IrO$_2$ (iridium(IV) oxide) (P4$_2$/mnm), Sb at the Ir position ($\mathrm{Sb_{Ir}}$), 1-in-8 replacement by r²SCAN -> DOS near E$_F$ (about ±0.4 eV) 0.414 states/eV per atom
TaMoSe$_4$ (P$\bar{6}$m2), neutral Mo monovacancy ($\mathrm{V_{Mo}}$), 24-atom simulation cell by LDA -> DOS near E$_F$ (about ±0.4 eV) 0.723 states/eV per atom
SiHfO$_4$ (100) (P4/nbm), 5.0 Å thick film by PBEsol -> electron affinity χ 3.00 eV
MgGdGa (P$\bar{6}$2m), Si at the Ga position ($\mathrm{Si_{Ga}}$) (next to 6 Gd and 3 Mg), with 16.7% silicon by PBEsol -> total magnetic moment per cell 42.7 μB, maximum local spin moment 6.994 μB
Pb$_2$SeTe (11$\bar{2}$0) (R$\bar{3}$m), 6.7 Å thick film by LDA -> work function φ 4.54 eV
In$_4$GaP$_5$ (Imm2) by PBEsol+D3(BJ) (remark: doubtful: it includes the strain energy of another functional's geometry) -> formation energy per atom -0.19 eV/atom
Sc2Ta2GaAs (F222) by PBE -> cell length a 5.282 angstrom, lattice parameter b 8.913 angstrom, length of lattice vector c 9.314 angstrom, D$_{calc}$ 9.036 g/cm³, average nearest-neighbour interatomic distance 2.730 angstrom, shortest interatomic distance 2.641 angstrom
CsBr (caesium bromide) (I4/mmm), neutral Cs monovacancy ($\mathrm{V_{Cs}}$), Br-rich chemical potentials, 32 atoms per supercell, biaxial ε$_∥$ = -1.5% in (001) by PBE -> defect formation energy 0.95 eV